First-principles data

Formula; Space group; System; Method; Remark; a_iso(²⁷Al) [MHz]; ²⁷Al anisotropic hyperfine constant b (A∥ = a + 2b) [MHz]
wurtzite AlN; -; complex formed by a substitutional Ca impurity at the Al site and a substitutional Ti impurity at the Al site, charge +1, spin 1/2, about C1 symmetry, nucleus: Al with 4 N at 1.86 to 1.94 Å, 1.94 Å from the atom with the most spin; PBEsol on HSE06 geometries; the isotropic part lacks core polarization; -15.0; 0.61
θ-Al₂O₃; C2/m; complex formed by a substitutional Mg impurity at the Al site and a substitutional N impurity at the O site, charge +1, spin 1/2, on the O site with 3 Al at a mean 1.83 Å and the Al site with 6 O at a mean 1.93 Å, about C1 symmetry, nucleus: Al with 5 O at 1.87 to 1.93 Å and 1 N at 2.10 Å, 2.1 Å from the atom with the most spin; HSE06; the isotropic part lacks core polarization; -13.1; 1.21
ordered Hf₀.₅Zr₀.₅O₂; Pc; complex formed by a substitutional Al impurity at the Zr site and a substitutional La impurity at the Hf site, polar orthorhombic phase, Hf and Zr in alternate (001) planes, charge -1, spin 1/2, about C1 symmetry, nucleus: Al with 5 O at 1.84 to 1.99 Å, part of the defect, 1.88 Å from the atom with the most spin; PBEsol on HSE06 geometries; "this charge is never the stable one; the isotropic part lacks core polarization"; -8.92; 0.98